RhH(PF₃)₄ on O/Rh(111) at an O precoverage of 7.6 atoms/nm², 1.57 nm² cell by rev-vdW-DF2 (remark: an adsorbed state may be short-lived; it may split as it lands; the layer has a lower arrangement that the search missed; the search may have missed a lower arrangement of the layer) -> longest Rh–P bond in the adsorbed species 2.25 angstrom, longest F–P bond in the adsorbed species 1.58 angstrom, d_Rh–H of the adsorbed species 1.60 angstrom